Computed values

RPBE on r2SCAN geometries gives substitutional cadmium on the molybdenum site in molybdenum mononitride (Pnma, No. 62) (remark: not checked against measurements; the perfect host can distort, which makes this less sure) a solution energy (against bulk Cd and bulk Mo) of 3.23 eV.

PBEsol on r2SCAN geometries predicts that substitutional nickel on the aluminum site in niobium trialuminide (I4/mmm, No. 139) (most favorable crystallographically distinct site, rich conditions limited only by the pure elements or spontaneous vacancies, no other intermetallics or compounds included) (remark: not checked against measurements) has a solution energy (Nb-rich, Ni from bulk Ni) of -0.19 eV and a solution energy (Al-rich, Ni from bulk Ni) of 0.37 eV.